Simulation summary

wurtzite GaN in P6₃mc, Agᵢ center, charge +2, spin 1/2, about Cs symmetry, nucleus: Ga with 4 N at 1.90 to 2.01 Å and 1 Ag at 2.57 Å, 2.01 Å from the atom with the most spin, mean of 2 alike by r2SCAN on HSE06 geometries -> ⁶⁹Ga quadrupole coupling constant -28.6 MHz, Voronoi spin population of the atom -0.006 electrons
monoclinic Ga₂O₃, In_Ga–Mg_Ga pair, charge +1, spin 1, on the Ga site with 6 O at a mean 2.00 Å and the Ga site with 6 O at a mean 2.00 Å, about C1 symmetry, nucleus: Ga with 4 O at 1.81 to 1.91 Å, 3.65 Å from the atom with the most spin by HSE06 -> ⁶⁹Ga quadrupole coupling constant 32.4 MHz, quadrupolar asymmetry parameter η_Q 0.22, Voronoi spin population of the atom -0.005 electrons, s contribution to the site's PAW-sphere spin magnetisation -0.005 electrons, atomic p spin population ρ_p (PAW sphere) -0.010 electrons, integrated d spin density inside the atomic PAW sphere 0.006 electrons